According to HSE06, W_Ga-F complex near the a-Al2O3/a-InGaZnO4 interface (d_int = 0.5 Å (in a-InGaZnO4, from interface #1)) (remark: one site in one model; includes a wider rearrangement of the stack; not checked against measurements) has a defect passivation energy, F2 molecule reference, mid-gap Fermi level of amorphous InGaZnO4 (negative = energy released) of -1.89 eV and a DFT reaction energy of HF passivation with 1/2 H2 by-product, EF at mid-gap in amorphous InGaZnO4 (negative values exothermic) of 1.01 eV.